First-principles data

According to HSE06 with independent particles, at long wavelengths, BaZrN2 in P4/nmm (wavelength: 589) has a static refractive index (HSE06, independent-particle approximation) of 2.46 and a HSE06 independent-particle birefringence in the long-wavelength limit of 0.141.

According to HSE06 with independent particles, at long wavelengths, tetragonal BaMnPF in P4/nmm (wavelength: 248) has a static refractive index (HSE06, independent-particle approximation) of 2.43 and a HSE06 independent-particle birefringence in the long-wavelength limit of 0.212.

According to HSE06 with independent particles, at long wavelengths, tetragonal Ag3Ga3SiSe8 in P-4 (wavelength: 589) has a static refractive index (HSE06, independent-particle approximation) of 2.51 and a HSE06 independent-particle birefringence in the long-wavelength limit of 0.045.

At the HSE06 with independent particles, at long wavelengths level, rhombohedral AuInSe2 in R-3m (wavelength: 248) shows a static refractive index (HSE06, independent-particle approximation) of 2.68 and a HSE06 independent-particle birefringence in the long-wavelength limit of 0.313.

At the HSE06 with independent particles, at long wavelengths level, rhombohedral Sn2O3 in R-3 (wavelength: 589) shows a static refractive index (HSE06, independent-particle approximation) of 1.90 and a HSE06 independent-particle birefringence in the long-wavelength limit of 0.051.

According to HSE06 with independent particles, at long wavelengths, tetragonal CuMnBr4 in I-4 (wavelength: 270) has a static refractive index (HSE06, independent-particle approximation) of 1.93 and a HSE06 independent-particle birefringence in the long-wavelength limit of 0.153.

At the HSE06 with independent particles, at long wavelengths level, NaGaO2 in R-3m (wavelength: 589) shows a static refractive index (HSE06, independent-particle approximation) of 1.75 and a HSE06 independent-particle birefringence in the long-wavelength limit of 0.064.